DFT results

We ran r²SCAN molecular dynamics on the recoil ejection of Mo from the surface of bare Mo(211) (kick along the outward normal to the Mo atom, which has 12 Mo-Mo bonds to the surface and lies 1.05 Å below the highest atom, 0.97 nm² cell at 0 K) (remark: this method missed its lab check on differences between elements' cohesive energies; from the kinematics of one elastic head-on hit from behind, so not a sputtering threshold) and found that its minimum He ion energy needed to transfer the threshold recoil energy is 57.8 eV, its minimum Ne ion energy needed to transfer the threshold recoil energy is 15.5 eV, its minimum Ar ion energy needed to transfer the threshold recoil energy is 10.7 eV, its minimum Kr ion energy needed to transfer the threshold recoil energy is 8.93 eV, its minimum Xe ion energy needed to transfer the threshold recoil energy is 9.11 eV and its threshold incident electron energy Eth for knock-on ejection is 300 keV. We ran r²SCAN molecular dynamics on the recoil ejection of F from the surface of AlN(0001) carrying 3 F per 4 outermost Al (outermost F coordinated to 1 Al of the surface, kicked straight out along the normal, lateral cell area 1.00 nm², 0 K) (remark: not checked against measurements; the fragment may still share charge with the slab where its flight was stopped; from the kinematics of one elastic head-on hit from behind, so not a sputtering threshold) and found that its minimum He ion energy needed to transfer the threshold recoil energy is 13.3 eV, its minimum Ne ion energy needed to transfer the threshold recoil energy is 7.65 eV, its minimum Ar ion energy needed to transfer the threshold recoil energy is 8.75 eV, its minimum Kr ion energy needed to transfer the threshold recoil energy is 12.7 eV, its minimum Xe ion energy needed to transfer the threshold recoil energy is 17.3 eV and its threshold incident electron energy Eth for knock-on ejection is 62.4 keV. We ran r²SCAN molecular dynamics on the recoil ejection of O from the surface of bare p(2×2) buckled-dimer (100) surface of germanium modified by adding 0.8 oxygen atoms per square nanometer (outermost surface O, 2-fold coordinated to Ge, kicked straight out along the normal, lateral cell area 1.28 nm², 0 K) (remark: this method missed its lab check on differences between elements' cohesive energies; from the kinematics of one elastic head-on hit from behind, so not a sputtering threshold) and found that its minimum He ion energy needed to transfer the threshold recoil energy is 10.5 eV, its minimum Ne ion energy needed to transfer the threshold recoil energy is 6.82 eV, its minimum Ar ion energy needed to transfer the threshold recoil energy is 8.24 eV, its minimum Kr ion energy needed to transfer the threshold recoil energy is 12.5 eV, its minimum Xe ion energy needed to transfer the threshold recoil energy is 17.4 eV and its threshold incident electron energy Eth for knock-on ejection is 46.9 keV. We ran r²SCAN molecular dynamics on the recoil ejection of F from the surface of Si(110), with one H on each top Si atom, then modified (H replaced by F: 7.2 per nm²) (kick along the outward normal to the F atom, which has 1 F-Si bond to the surface and lies 0.03 Å below the highest atom, 1.25 nm² cell at 0 K) (remark: this method missed its lab check on differences between elements' cohesive energies; from the kinematics of one elastic head-on hit from behind, so not a sputtering threshold) and found that its minimum He ion energy needed to transfer the threshold recoil energy is 12.3 eV, its minimum Ne ion energy needed to transfer the threshold recoil energy is 7.10 eV, its minimum Ar ion energy needed to transfer the threshold recoil energy is 8.12 eV, its minimum Kr ion energy needed to transfer the threshold recoil energy is 11.8 eV, its minimum Xe ion energy needed to transfer the threshold recoil energy is 16.1 eV and its threshold incident electron energy Eth for knock-on ejection is 58.2 keV. When the recoil ejection of F from the surface of (111) surface of aluminum, initially bare, with 21.8 fluorine atoms added per square nanometer (outermost surface F, 2-fold coordinated to Al, kicked straight out along the normal, lateral cell area 0.83 nm², 0 K) is calculated with r²SCAN molecular dynamics (remark: this method missed its lab check on differences between elements' cohesive energies; the fragment may still share charge with the slab where its flight was stopped; from the kinematics of one elastic head-on hit from behind, so not a sputtering threshold), the minimum He ion energy needed to transfer the threshold recoil energy is 16.7 eV, the minimum Ne ion energy needed to transfer the threshold recoil energy is 9.61 eV, the minimum Ar ion energy needed to transfer the threshold recoil energy is 11.0 eV, the minimum Kr ion energy needed to transfer the threshold recoil energy is 15.9 eV, the minimum Xe ion energy needed to transfer the threshold recoil energy is 21.7 eV and the threshold incident electron energy Eth for knock-on ejection is 77.3 keV.